Computed values

Ba2MgIn3 [Cm] by r²SCAN => shortest distance from Ba to its first shell of neighbours 3.566 Å, longest distance from Ba to its first shell of neighbours 4.425 Å
rhombohedral BaTiO3 [R3m], +3% biaxial strain in the (10-10) plane by r²SCAN (remark: doubtful: two programs disagree under PBEsol) => shortest distance from Ba to its first shell of neighbours 2.785 Å
monoclinic BaSr5SSe3Te2 [#8] by HSE => shortest distance from Ba to its first shell of neighbours 3.216 Å, longest distance from Ba to its first shell of neighbours 3.353 Å
monoclinic BaAg2TiF8 [#10] by r²SCAN (remark: doubtful: two programs disagree under PBEsol) => shortest distance from Ba to its first shell of neighbours 2.611 Å
Ruddlesden-Popper Ba2ZrO4 [#139] by HSE (remark: doubtful: two programs disagree under PBEsol) => shortest distance from Ba to its first shell of neighbours 2.622 Å